Simulation summary

According to hybrid DFT (HSE06), lithium incorporated on the germanium sublattice in ordered GeSe0.25S0.75 in No. 2 (ordered compound, not a random alloy, Wyckoff site 2i, 3 × S at d_avg = 2.44 Å) has a nearest-neighbour Li–S distance, charge state -1 of 2.40 angstrom and a lithium displacement from the lattice site in the -1 charge state of 0.29 angstrom.